Simulation summary

formula  case  functional  remark  average Pb bond length [Å]  shortest Pb bond length [Å]  effective number of neighbours coordinating lead  Δr_max(Pb) from the ideal site [Å]  average Ti bond length [Å]  shortest Ti bond length [Å]
perovskite PbTiO3  (111) film at 0% biaxial strain, space group Cm  r2SCAN+rVV10  not checked against measurements  2.670  2.516  8.8  0.43  1.936  1.778